Al4Sb3As in P-43m | LC-ωPBE (remark: doubtful: it includes the strain energy of another functional's geometry) | excess enthalpy over a mechanical mixture of F$\bar{4}$3m AlAs and F$\bar{4}$3m AlSb 27.89 meV per atom